First-principles data

[revPBE0] triclinic Lu₂ScAuO₆ (space group P1̄, No. 2): onset of the high-absorption region (α ≥ 10/μm) = 4.815 eV, reflectivity R(λ = 589 nm) = 12.78 %, refractive index at 589 nm = 2.113, extinction coefficient at 589 nm = 0.000, refractive index at 193 nm = 2.088, extinction coefficient at 193 nm = 0.411
[PET-OMat-S (machine-learned potential)] monoclinic Cd₄Zn₂S₃Te₃ (space group Cm, No. 8), -1% (001) biaxial strain: strain-induced change in total energy = 1.648 meV per atom, mean biaxial stress (tension positive) = -0.926 GPa
[DFT (LDA)] Al2TeS (space group P4/mmm): electronic density of states near the Fermi level (within about 0.2 eV) = 0.350 states/eV per atom, Fermi velocity averaged over the Fermi surface = 8.284 10⁵ m/s
[DFT-r2SCAN] hexagonal Ti₄AuAsC₂ (space group P6̄m2, No. 187): electronic density of states near the Fermi level (within about 0.2 eV) = 0.672 states/eV per atom
[DFT-r2SCAN] trigonal Ca₃Al₃Sn₂NbO₁₄ (space group P321, No. 150): crystal density = 4.264 g/cm^3, mean nearest-neighbor separation = 1.900 Å, unit-cell parameter a = 8.201 Å, unit-cell parameter c = 5.052 Å, average nearest-neighbor distance at the 4-coordinate Sn site = 1.946 Å
[DFT-PBEsol] orthorhombic Mn₇Ni (space group Pmmm, No. 47), ε_biax = +4.5% in the (001) plane, all other strains zero (remark: doubtful): electronic density of states near the Fermi level (within about 0.2 eV) = 1.251 states/eV per atom, near-EF spin polarization = 5.10 %, largest single-site spin moment (m_max) = 2.252 μ_B, strain-induced change in total energy = 40.86 meV per atom, mean biaxial stress (tension positive) = 12.19 GPa
[rev-vdW-DF2] trigonal Hf₃S₂Se₂Te₂ (space group P3m1, No. 156), +5.4% [11̄00]/[0001] shear strain: electronic density of states near the Fermi level (within about 0.2 eV) = 0.238 states/eV per atom, strain-induced change in total energy = 2.214 meV per atom, shear component of the stress tensor = 0.449 GPa
[DFT-r2SCAN] tetragonal ScTi₂InN (space group P4/mmm, No. 123): ΔHf = -1.06 eV/atom